With r2SCAN on HSE06 geometries, we obtain for a native N interstitial paired with substitutional Si on the Al site in wurtzite AlN (charge -1, spin 1/2, about C1 symmetry, nucleus: Al with 5 N at 1.92 to 2.08 Å, 2.94 Å from the atom with the most spin) (remark: this charge is never the stable one) a ²⁷Al quadrupolar coupling constant of -2.07 MHz and a net unpaired spin inside the atomic Voronoi polyhedron of 0.011 electrons.

With PBEsol on HSE06 geometries, we obtain for substitutional La on the Al site paired with substitutional Ge on the Al site in alpha-Al2O3 (space group R-3c) (charge +2, spin 1/2, about C1 symmetry, nucleus: Al with 6 O at 1.78 to 2.24 Å, 2.24 Å from the atom with the most spin) a ²⁷Al quadrupolar coupling constant of -8.18 MHz and a net unpaired spin inside the atomic Voronoi polyhedron of -0.002 electrons.